First-principles data

At the r²SCAN level, rocksalt LiBr (Fm$\bar{3}$m) (P = 0.5 GPa) shows a T$_{m}$ of 863.0 K. Experiment gives LiBr (Fm-3m) at ambient pressure a melting point of 823 K.
At the r²SCAN level, rocksalt RbCl (Fm$\bar{3}$m) shows a T$_{m}$ of 894.8 K. Experimentally, RbCl (Fm-3m) has a melting point of 990 K (NaCl structure).